Calculated properties

r²SCAN gives hexagonal CaScAu (space group P6̄2m) a density of 6.376 g/cm³, a mean distance to the nearest neighbour of 2.905 Å, a lattice constant a of 7.436 Å, a lattice constant c of 4.601 Å and a mean distance from the Ca site to its 12 nearest neighbours of 3.262 Å.
r²SCAN+D4 gives monoclinic C₂H₈N₄O₃ (space group P2₁/c) (P = 1.5 GPa) (remark: doubtful) a mean electron mass of 2.24 m_e.
rev-vdW-DF2 predicts that rhombohedral ZrOI₂ (space group R3m) (fixed ThOI₂ cell) has an elastic constant C11 of -138.7 GPa, an elastic constant C12 of 210.8 GPa, an elastic constant C13 of -3.79 GPa, an elastic constant C33 of 5.93 GPa and an elastic constant C44 of 7.06 GPa.
RS-DDH predicts that C7H11NO5 (space group P-1) has a calculated smallest direct gap of 5.571 eV.
AM05 predicts that Li2BaSiSTeSe2 (space group Cm) has a volume of 25.9 Å³/atom.
r²SCAN+D3(BJ) predicts that orthorhombic TaW₃Se₈ (space group Pmm2) has a longest distance from W to its first shell of neighbours of 2.542 Å.
PBEsol predicts that hexagonal ZrMnGaC (space group P6̄m2) has an energy of formation of -0.40 eV/atom.
r²SCAN predicts that tetragonal Ta₂Co₃Al₃ (space group P4mm) has a density of states within about 0.2 eV of the Fermi level of 0.649 states/eV per atom.
PBEsol gives cubic Fe₆Al₂O (space group Fm3̄m) an energy of formation of -0.28 eV/atom.
r²SCAN predicts that tetragonal Pb₂Cr₃As₂O₂ (space group I4̄m2) has a volume of 17.2 Å³/atom.
WC gives orthorhombic BaHfSe₃ (space group Amm2) a calculated smallest direct gap of 0.750 eV.
r²SCAN predicts that tetragonal ScAgSi₂ (space group P4/nmm) has a density of 5.128 g/cm³, a mean distance to the nearest neighbour of 2.724 Å, a lattice constant a of 3.866 Å, a lattice constant c of 9.057 Å and a mean distance from the Sc site to its 8 nearest neighbours of 2.820 Å.
SCAN predicts that Al4PAsSb2 (space group I-42m) has a hole mass (harmonic mean over directions) of 0.249 m_e.
HSE03 gives Co3Ni2 (space group P4/mmm) (+1.5% biaxial strain in the (110) plane) a calculated band gap of 0.00 eV.
r²SCAN predicts that tetragonal Co₄PtNi₄ (space group I4/mmm) (-2.4% [100] uniaxial strain) has a lattice constant c of 3.621 Å, a density of 11.07 g/cm³, a mean distance to the nearest neighbour of 2.391 Å, a shortest distance from Ni to its first shell of neighbours of 2.414 Å, a longest distance from Ni to its first shell of neighbours of 2.596 Å and a mean transverse strain of 0.699 %.
OFR2 predicts that Cr4CoNiB4 (space group Pmmm) (+1% biaxial strain in the (100) plane) has a density of states within about 0.2 eV of the Fermi level of 0.682 states/eV per atom.
PET-OMat-S+D3(BJ) (machine-learned potential) gives monoclinic RbAuTeSe₂ (space group C2/c) a shear modulus (Hill average) of 9.87 GPa, a Young's modulus (Hill average) of 25.70 GPa, a Poisson's ratio (Hill average) of 0.302, a longitudinal speed of sound in a polycrystal of 2.360 km/s, a transverse speed of sound in a polycrystal of 1.257 km/s and an elastic Debye temperature of 134.2 K.
SOGGA predicts that VCo3 (space group Pm-3m) (+2% biaxial strain in the (111) plane) has a density of states within about 0.2 eV of the Fermi level of 0.924 states/eV per atom, a mean Fermi velocity of 2.628 10⁵ m/s, an energy relative to the unstrained cell of 15.89 meV/atom and a mean in-plane stress, positive in tension of 11.79 GPa.
BEEF-vdW gives trigonal KYZnCl₆ (space group P312) an energy of formation of -1.99 eV/atom.
PET-MAD-S 1.6 (machine-learned potential) predicts that Ge6Si3C (space group R3m) (-1.2% biaxial strain in the (0001) plane) has a volume of 19.4 Å³/atom.
PBEsol gives rhombohedral CoNiGe₂Si₂ (space group R3m) a volume of 13.7 Å³/atom.
r²SCAN+D3(BJ) predicts that TiBrI2 (space group Ama2) (+1% uniaxial strain along [010]) has a lattice constant a of 6.503 Å, a lattice constant b of 7.101 Å, a lattice constant c of 11.98 Å, a density of 4.580 g/cm³, a mean distance to the nearest neighbour of 2.688 Å and a shortest distance from I to its first shell of neighbours of 2.782 Å.
B3LYP gives orthorhombic In₂AlGaP₂As₂ (space group Cmm2) a calculated band gap of 1.76 eV.
MACE-MPA-0 (machine-learned potential) predicts that rhombohedral Ba₂SrRuS₆ (space group R3̄) (remark: without LO-TO splitting) has a top optical phonon of 352 cm-1.
r²SCAN gives Ba2TiO3H (space group Immm) a density of 5.776 g/cm³, a mean distance to the nearest neighbour of 2.203 Å, a lattice constant a of 3.922 Å, a lattice constant b of 4.078 Å, a lattice constant c of 13.36 Å and a mean distance from the Ti site to its 6 nearest neighbours of 1.990 Å.
HSE06 predicts that tetragonal Hf₂Ti₂IrCu (space group P4/mmm) (ε_biax = -3.6% in the (001) plane, all other strains zero) has a density of states within about 0.2 eV of the Fermi level of 0.342 states/eV per atom.
r²SCAN gives Pb4MgS3Se2 (space group I4mm) (remark: doubtful: the cell's symmetry or starting geometry may have kept it from a lower structure) a calculated band gap of 1.03 eV.
WC gives orthorhombic TaCoNi₂ (space group Amm2) (ε_biax = +3% in the (001) plane, all other strains zero) a density of states within about 0.2 eV of the Fermi level of 0.467 states/eV per atom.
r²SCAN gives tetragonal Sc₄In₂GaN₇ (space group I4mm) (ε = +2.4% along [001], all other strain components zero) an energy relative to the unstrained cell of 6.145 meV/atom and a uniaxial stress, positive in tension of 7.064 GPa.
PBEsol gives tetragonal Ag₂NiAu (space group P4/mmm) a mean Fermi velocity of 4.583 10⁵ m/s.
r²SCAN predicts that tetragonal CsRbBa₂P₂ (space group P4̄m2) has an energy of formation of -0.76 eV/atom.
r²SCAN+D3(BJ) gives triclinic LiYI₄ (space group P1̄) a hole mass (harmonic mean over directions) of 0.926 m_e and an energy relative to the P2/m order of -4.242 meV/atom.